diffusion of the pair of substitutional Si and a vacancy on Al sites along the Σ5 (310)[001] symmetric tilt grain boundary in θ-CuAl2 by r2SCAN (remark: not checked against measurements) → segregation energy from the same defect in bulk CuAl2 (negative if bound) -1.01 eV
polar orthorhombic (Pca21) Hf0.5Zr0.5O2 with Ta on 12.5% of the cation sites and N on 6.25% of the anion sites, stress-free, one quasi-random Hf14Zr14Ta4O60N4 cell, single domain, axis 1 the long one and 3 along the polarization as counted from fluorite by r2SCAN (remark: not checked against measurements) → piezoelectric constant e33 -1.21 C/m², piezoelectric constant e31 -2.27 C/m², piezoelectric constant e32 -1.74 C/m², piezoelectric constant e15 -0.41 C/m², piezoelectric constant e24 0.73 C/m²
monoclinic ZrO2, F-Cl pair (F(i)–Cl(O)), charge -1, spin 1/2, on the O site with 3 Zr at a mean 2.09 Å, about C1 symmetry, nucleus: Zr with 7 O at 2.04 to 2.35 Å and 1 Cl at 3.26 Å, 4.01 Å from the atom with the most spin by PBEsol on HSE06 geometries → net spin on the atom (in its Voronoi cell) 0.038 electrons
tetragonal NbAl3 [No. 139], vacancy-mediated migration of Ta, substitutional on the Al site, paired with V_Al by r2SCAN (remark: not checked against measurements; an upper bound; activation energies built on it missed their lab check) → migration barrier (within the (001) plane) 1.42 eV, upper bound on the migration barrier (in all three dimensions) 1.91 eV, top of the highest hop in which the guest moves (above the lowest guest-vacancy pair) 1.16 eV
clean In0.5Ga0.5As(110), F atom (bonded to C; one of 6 alike) of intact adsorbed hexafluoroacetylacetone (enol), surface coverage 0.69 nm⁻² by r2SCAN ΔSCF on r2SCAN+rVV10 geometries (remark: its lab check passed, but had no case like this; the alloy is an ordered stand-in) → core-level F 1s binding energy (from the vacuum level of the adsorbate-free surface, calibrated to one measured line) 692.61 eV
antipolar orthorhombic (Pbca) ZrO2 with Ba on 6.25% of the cation sites and compensating vacancies on 3.12% of the O sites, clamped to the polar phase's (111) plane at +2% biaxial strain, in its own lowest orientation, one quasi-random Zr30Ba2O62 cell by r2SCAN+rVV10 → mean Bader charge of Ba 1.55 e, mean Bader charge of Zr 2.68 e, mean Bader charge of O -1.35 e
MoO2F2* → MoOF2* + O* on Mo(110) precovered with 10.7 Si/nm², 1.12 nm² surface supercell by harmonic transition-state theory on rev-vdW-DF2 (remark: this method missed its lab check on clean surfaces' barriers; the surface itself rearranges; an adsorbed state may be short-lived; the barrier may be too high, as the path starts above the reactants' lowest state; may be too fast, as any rise to the separated fragments isn't counted) → log10 of the forward rate constant in s⁻¹ (200 °C) 1.3, log10 of the forward rate constant in s⁻¹ (300 °C) 3.4, log10 of the forward rate constant in s⁻¹ (400 °C) 4.8
dissociation of adsorbed CH3C(CH)NCHCH into adsorbed CH3CCH and CHCHN on Ni/Si-terminated NiSi(010) (lattice parameters b < a < c) by rev-vdW-DF2 → N-C distance in the transition state (breaking bond) 2.13 Å, magnitude of the transition state's imaginary frequency (rigid slab) 190 cm-1, net Bader charge on the adsorbate in the transition state -2.74 e, zero-point correction to the forward barrier -0.10 eV
clean NiAl(110) surface, ordered monolayer of the carboxylic acid C13H10O2 (R-COOH → RCOO* + ½ H2, R = biphenyl-4-yl), Γ = 4.33 molecules nm⁻², 2/cell by rev-vdW-DF2 (remark: not checked against measurements) → reaction energy per molecule (from the uncoated surface and the gas, negative if favourable) -2.22 eV, reaction energy per area (from the uncoated surface and the gas, negative if favourable) -9.6 eV/nm², work function of the uncoated surface 4.89 eV
hydroxylated monoclinic HfO2(-111), with 2.3 terminal OH and 2.3 bridging OH per nm², ordered monolayer of the silanetriol C18H40O3Si (O-H* + R-Si(OH)3 → O-Si(OH)2R* + H2O, R = octadecyl), 4.58 molecules per nm², 2 per cell by rev-vdW-DF2 (remark: this kind of calculation missed its lab check; such tilts were far too large; the silanes aren't cross-linked) → mean tilt of the tails from the surface normal 40 degrees
near-interface V_O, SiO2 on the polar faces of Al0.25Ga0.75N, 5.9 Å into the amorphous SiO2 from interface 1, the metal face, (0001), of Al0.25Ga0.75N against SiO2, total charge 0, reaction: among the atoms of Si-Si + a free H atom, a step that forms Si-H by RPBE (remark: one path at one site in one model; not checked against measurements) → energy of the final state relative to the neutral site alone and a free H atom -2.71 eV
the aqueous cleavage of the B-O bond of B(OH)2-OSi(OH)3 (a cluster model of borosilicate glass) by H3PO4, 6 further explicit waters, etchant at 1 mol/L, associative path by ωB97M-V/C-PCM//B3LYP-D4 (remark: this method missed its lab check; the change with temperature is unreliable) → log10 of the Eyring rate per bond in s⁻¹ (80 °C, 1 mol/L of etchant) 2.7, log10 of the Eyring rate per bond in s⁻¹ (160 °C, 1 mol/L of etchant) 2.6